O vacancy with added 2 F near the interface of SiO2 on the polar faces of 4H-SiC (model 3), 0.8 Å into the amorphous SiO2 from interface 1, the Si face, (0001), of 4H-SiC against SiO2 by HSE (remark: one site in one model; shallow levels aren't counted) => charge state stable throughout the bandgap of 4H-SiC 0.00 e